Simulation summary

process e⁻ + ZrF3(NH2) → ZrF3 + NH2⁻ (dissociative attachment, gas phase)
functional: CCSD(T)//ωB97X-D3(BJ)
remark: not checked against measurements
reaction threshold energy from thermochemistry at 0 K: 3.65 eV

gas-phase ion-pair formation e⁻ + borazine → H5B3N3⁺ (SMILES [B]1NBNBN1) + H⁻ + e⁻
functional: r²SCAN-D4//ωB97X-D3(BJ)
remark: not checked against measurements
reaction threshold energy from thermochemistry at 0 K: 10.52 eV

gas-phase dissociative electron attachment e⁻ + V(iPr)Cl3 → VCl3 + iPr⁻
functional: ωB97M-V//ωB97X-D3(BJ)
remark: not checked against measurements
reaction threshold energy from thermochemistry at 0 K: 1.83 eV

the gas-phase dissociative electron attachment e⁻ + InCl2(NSi2H6) → InCl2⁻ + NSi2H6
functional: ωB97M-V//ωB97X-D3(BJ)
remark: not checked against measurements
reaction threshold energy from thermochemistry at 0 K: -0.08 eV

the gas-phase dissociative electron attachment e⁻ + HfI2 → HfI⁻ + I
functional: ωB97M-V//ωB97X-D3(BJ)
remark: not checked against measurements; includes a large, rough spin-orbit shift; spin-contaminated
reaction threshold energy from thermochemistry at 0 K: 2.92 eV

gas-phase dissociative electron attachment e⁻ + SiMeCl3 → SiCl3⁻ + CH3
functional: CCSD(T)//ωB97X-D3(BJ)
remark: not checked against measurements
reaction threshold energy from thermochemistry at 0 K: 1.11 eV

the gas-phase dissociative electron attachment e⁻ + InI2 → InI + I⁻
functional: B2GP-PLYP-D3(BJ)//ωB97X-D3(BJ)
remark: not checked against measurements
reaction threshold energy from thermochemistry at 0 K: -1.92 eV

gas-phase negative ion formation via e⁻ + C2F5I → C2F5⁻ + I, parent molecule: pentafluoroiodoethane
functional: PBE0-D3(BJ)//ωB97X-D3(BJ)
remark: not checked against measurements
reaction threshold energy from thermochemistry at 0 K: 0.51 eV

gas-phase negative ion formation via e⁻ + SiBr2I → SiBr2 + I⁻
functional: r²SCAN-D4//ωB97X-D3(BJ)
remark: not checked against measurements
reaction threshold energy from thermochemistry at 0 K: -1.28 eV

gas-phase DI channel e⁻ + LuOCl → 2e⁻ + LuCl⁺ + O
functional: PBE0-D3(BJ)//ωB97X-D3(BJ)
remark: not checked against measurements
reaction threshold energy from thermochemistry at 0 K: 12.51 eV

gas-phase dissociative electron attachment e⁻ + PHMe2 → PMe2⁻ + H
functional: CCSD(T)//ωB97X-D3(BJ)
remark: not checked against measurements
reaction threshold energy from thermochemistry at 0 K: 2.75 eV

the gas-phase ion-pair formation e⁻ + AlCl3(NH3) → AlCl3⁻ + NH3⁺ + e⁻
functional: PBE0-D3(BJ)//ωB97X-D3(BJ)
remark: not checked against measurements
reaction threshold energy from thermochemistry at 0 K: 10.16 eV

process e⁻ + Cu(OH)2 → Cu(OH) + OH⁻ (dissociative attachment, gas phase)
functional: r²SCAN-D4//ωB97X-D3(BJ)
remark: not checked against measurements; the double hybrid and the other functionals disagree
reaction threshold energy from thermochemistry at 0 K: 1.83 eV

gas-phase dissociative electron attachment e⁻ + GeH3(tBu) → GeH2(tBu)⁻ + H
functional: r²SCAN-D4//ωB97X-D3(BJ)
remark: not checked against measurements
reaction threshold energy from thermochemistry at 0 K: 1.94 eV

O⁻ formation via the gas-phase ion-pair process CaO + e → O⁻ + Ca⁺ + e
functional: PBE0-D3(BJ)//ωB97X-D3(BJ)
remark: not checked against measurements
reaction threshold energy from thermochemistry at 0 K: 8.72 eV

gas-phase EI fragmentation pathway AsF2Cl + e⁻ → AsFCl + F⁺ + 2e⁻
functional: B2GP-PLYP-D3(BJ)//ωB97X-D3(BJ)
remark: not checked against measurements
reaction threshold energy from thermochemistry at 0 K: 22.07 eV

the gas-phase dissociative electron attachment e⁻ + Te(iPr)F → TeF⁻ + iPr
functional: CCSD(T)//ωB97X-D3(BJ)
remark: not checked against measurements
reaction threshold energy from thermochemistry at 0 K: 0.06 eV

gas-phase negative ion formation via e⁻ + SiH3 → SiH2⁻ + H
functional: CCSD(T)//ωB97X-D3(BJ)
remark: not checked against measurements
reaction threshold energy from thermochemistry at 0 K: 1.86 eV

capture of a free electron by vapor-phase SiF(OH)3 with dissociation to SiF(OH)2⁻ + OH
functional: B2GP-PLYP-D3(BJ)//ωB97X-D3(BJ)
remark: not checked against measurements
reaction threshold energy from thermochemistry at 0 K: 4.27 eV

the gas-phase dissociative ionization e⁻ + SnH3(OH) → SnH3 + OH⁺ + 2 e⁻
functional: PBE0-D3(BJ)//ωB97X-D3(BJ)
remark: not checked against measurements
reaction threshold energy from thermochemistry at 0 K: 16.66 eV

gas-phase negative ion formation via e⁻ + MoH2Cl3 → MoH2Cl2 + Cl⁻
functional: PBE0-D3(BJ)//ωB97X-D3(BJ)
remark: not checked against measurements
reaction threshold energy from thermochemistry at 0 K: -0.21 eV

the gas-phase dissociative electron attachment e⁻ + TaCl2Br → TaCl2 + Br⁻
functional: PBE0-D3(BJ)//ωB97X-D3(BJ)
remark: not checked against measurements; a ground state's spin is unsure
reaction threshold energy from thermochemistry at 0 K: 0.80 eV

gas-phase dissociative electron attachment e⁻ + HfCp(OH)2 → Hf(OH)2⁻ + Cp
functional: B2GP-PLYP-D3(BJ)//ωB97X-D3(BJ)
remark: not checked against measurements
reaction threshold energy from thermochemistry at 0 K: 4.18 eV

gas-phase dissociative electron attachment e⁻ + ZnCl2(SMe2) → ZnCl(SMe2) + Cl⁻
functional: ωB97M-V//ωB97X-D3(BJ)
remark: not checked against measurements
reaction threshold energy from thermochemistry at 0 K: 1.02 eV

gas-phase negative ion formation via e⁻ + InF2 → InF + F⁻
functional: CCSD(T)//ωB97X-D3(BJ)
remark: not checked against measurements
reaction threshold energy from thermochemistry at 0 K: -0.84 eV

the gas-phase dissociative electron attachment e⁻ + Si(NMe2)(OMe)3 → Si(OMe)3 + NMe2⁻
functional: r²SCAN-D4//ωB97X-D3(BJ)
remark: not checked against measurements
reaction threshold energy from thermochemistry at 0 K: 3.59 eV

the gas-phase ion-pair formation e⁻ + AlH3(C2H4) → AlH2(C2H4)⁺ + H⁻ + e⁻
functional: ωB97M-V//ωB97X-D3(BJ)
remark: not checked against measurements
reaction threshold energy from thermochemistry at 0 K: 8.85 eV

gas-phase dissociative ionization e⁻ + Cu(OH)(Me-amd) → Cu(Me-amd)⁺ + OH + 2 e⁻, Me-amd: N,N'-dimethylacetamidinato
functional: PBE0-D3(BJ)//ωB97X-D3(BJ)
remark: not checked against measurements
reaction threshold energy from thermochemistry at 0 K: 9.98 eV

the gas-phase dissociative ionization e⁻ + ZnEt(NiPr2) → ZnEt + NiPr2⁺ (rearranged) + 2 e⁻
functional: r²SCAN-D4//ωB97X-D3(BJ)
remark: not checked against measurements
reaction threshold energy from thermochemistry at 0 K: 8.12 eV

formation of the Mg(SH)⁺/SH⁻ ion pair in electron collisions with free Mg(SH)2 molecules
functional: PBE0-D3(BJ)//ωB97X-D3(BJ)
remark: not checked against measurements
reaction threshold energy from thermochemistry at 0 K: 8.62 eV

dissociative ionization of gaseous SiN by electron impact to form Si⁺ + N + 2 e⁻, parent molecule: silicon mononitride
functional: ωB97M-V//ωB97X-D3(BJ)
remark: not checked against measurements
reaction threshold energy from thermochemistry at 0 K: 12.48 eV

the gas-phase dissociative ionization e⁻ + SeO2(OH) → SeO(OH)⁺ + O + 2 e⁻
functional: PBE0-D3(BJ)//ωB97X-D3(BJ)
remark: not checked against measurements
reaction threshold energy from thermochemistry at 0 K: 11.65 eV